amorphous Si3N4 with surface densities of 4.3 NH2 and 4.3 NH per nm², reaction N-H* + MoO2(acac)2 → N-MoO2(acac)* + Hacac (MoO2(acac)2 = bis(acetylacetonato)dioxomolybdenum) at a full inhibitor layer of acetic acid (bound by AcOH + NH2* → C2H3O2* + NH3; 4.3 per nm²), 1.16 nm² periodic slab, gas held at 10 Pa
functional: transition-state theory on rev-vdW-DF2//r²SCAN+rVV10
remark: not checked against measurements; an unconfirmed saddle; its edge-sharing tetrahedra may be unusually reactive; one patch of a glass that a learned potential made; the slab has a lower form; with estimated vibrations
Arrhenius activation energy referenced to the adsorbed state at 250 °C: 1.94 eV
log k (base 10, k in s⁻¹) for the surface reaction from the adsorbed state at 250 °C: -8.4
log10 of the back-reaction rate constant in s⁻¹ at 250 °C: 3.1
log10 of the reaction probability at 250 °C: -19.6

OH-terminated amorphous SiO2 (4.1 OH nm⁻²), reaction [C4H12NSi]* + Mo(PhEt)2 → [C4H12NSi]Mo(PhEt)* + PhEt (Mo(PhEt)2 = bis(ethylbenzene)molybdenum) at a full inhibitor layer of bis(dimethylamino)dimethylsilane (bound by SiMe2(NMe2)2 + H* → SiC4H12N* + C2H7N; 2.1 per nm²), 1.45 nm² periodic slab, gas held at 10 Pa
functional: transition-state theory on HSE06-D3(BJ)//r²SCAN+rVV10
remark: not checked against measurements; from a constrained structure, not a true saddle; one patch of a glass that a learned potential made; the slab has a lower form; with estimated vibrations
Arrhenius activation energy referenced to the adsorbed state at 250 °C: 2.10 eV
log k (base 10, k in s⁻¹) for the surface reaction from the adsorbed state at 250 °C: -7.5
log10 of the reaction probability at 250 °C: -19.8